With r²SCAN, we obtain for an interstitial Ru atom in aluminum arsenide (AlAs) a Ru–Al nearest-neighbour bond length for charge +2 of 2.56 angstrom, a Ru–Al nearest-neighbour bond length for charge +1 of 2.52 angstrom and a Ru–Al nearest-neighbour bond length for charge 0 of 2.50 angstrom.